Computed values

monoclinic Rb6I3Br2Cl (space group #12) was studied in HSE06, where its calculated bandgap energy equals 4.87 eV. rhombohedral K2Ta4O11 (space group #167) was studied in HSE06, where its calculated bandgap energy equals 4.89 eV.